Simulation summary

With DFT-r2SCAN, we obtain for LaZnSi (F222) a bulk modulus of 79 GPa. With DFT (LDA), we obtain for a Pb substitutional on Sb in Zr3Ti3GaSb2 (P-62m) (1 in 6) a density of states within about 0.4 eV of the Fermi level of 0.699 states/eV per atom. With r2SCAN+SOC, we obtain for a (10-10) slab of YAuIn (P-62m) (19.8 Å film) (remark: doubtful: it includes the strain energy of another functional's geometry) a surface energy of 1.4 J/m2. With vdW-DF-cx, we obtain for a neutral Fe vacancy defect (next to 3 Fe and 9 Ni) in Fe4PdNi7 (P-1) (24-atom cell, from the pure elements) (remark: doubtful: it includes the strain energy of another functional's geometry) a defect formation energy of 2.0 eV. With DFT-HSE06, we obtain for Mn3Rh2Se8 (C2/m) (remark: not the ground state) a largest spin moment on one atom of 4.569 μB. Calculations on a neutral Sb vacancy defect (site 2 of 4) in In2Al5P3Sb4 (Cm) (42-atom cell, from the pure elements) with DFT-HSE06 (remark: doubtful: it includes the strain energy of another functional's geometry) yield a defect formation energy of 3.9 eV. Calculations on La2Ni3Au4 (Fmmm) with WC yield a density of states within about 0.4 eV of the Fermi level of 0.574 states/eV per atom. With HSE12s, we obtain for a neutral Ti-on-Mo antisite in ZrTiMoCu (F-43m) (32-atom cell) a density of states within about 0.4 eV of the Fermi level of 0.626 states/eV per atom. With DFT-r2SCAN, we obtain for a neutral Ir interstitial in IrAsTe (P21/c) (24-atom cell, from the pure elements) a defect formation energy of 3.4 eV. With DD-r2SCANH, we obtain for a Cl substitutional on F (site 1 of 3) in Cs3YF6 (P-1) (1 in 18) a computed widest gap near the Fermi level of 9.945 eV and a computed gap between filled and empty levels of 9.945 eV. Calculations on a (001) film of ZrIn2 (about 14 Å thick, with Zn for the outermost In) with DFT-HSE06 yield a density of states within about 0.2 eV of the Fermi level of 0.397 states/eV per atom. With DFT-HSE06, we obtain for Bi substituting for Te (site 5 of 6) in HfMo3Se2Te6 (P3m1) (1 in 24) a density of states within about 0.4 eV of the Fermi level of 0.207 states/eV per atom.